DFT results

Calculations on trigonal CaMg5As4 in P-3m1 with r2SCAN shifted to the HSE06 gap yield an ordinary refractive index at 589 nm of 3.25 and a n (E ∥ c, λ = 589 nm) of 3.49.

With r2SCAN+rVV10 shifted to the HSE06 gap, we obtain for monoclinic AgIn2Te3At in Cm a n (E ∥ b, λ = 589 nm) of 3.09, a refractive index n at 31° from [100] (λ = 589 nm) of 3.31 and a refractive index at 589 nm at 21° to the c axis of 3.46.

Calculations on rhombohedral Ba4Mn3ZrO12 in R-3m with r2SCAN+U shifted to the HSE06 gap yield an ordinary refractive index at 589 nm of 2.24 and a n (E ∥ c, λ = 589 nm) of 2.35.

With r2SCAN shifted to the HSE06 gap, we obtain for Li2BaZrS4 in I-42m an ordinary refractive index at 589 nm of 2.29 and a n (E ∥ c, λ = 589 nm) of 2.31.